Task: estimate the HSE06 result for a single Au adatom on 2% biaxially tensile-strained freestanding monolayer 2H-WS2 (remark: not checked against measurements).
Answer: binding energy of the free neutral atom to the sheet (positive if bound) 0.39 eV

Q: What does HSE06 ΔSCF on r2SCAN geometries give for an In atom (neighbours O at 2.08, 2.11, 2.24, 2.26, 2.27 and 2.29 Å; nearest metal In at 3.07 Å; 2.6 Å from the defect) at interstitial H (charge +1; as a hydroxyl; nearest metals In at 2.4 Å, Zn at 2.5 Å, In at 2.6 Å, In at 2.7 Å and In at 3.0 Å) in amorphous oxide with a metal composition of In:Ga:Zn = 5:1:6 (remark: not checked against measurements; a learned potential made the glass; without the cell's charged background, about 0.2 eV higher per unit of positive charge)?
A: The ΔEB(In 3d) with respect to the pristine-film In average is 0.31 eV.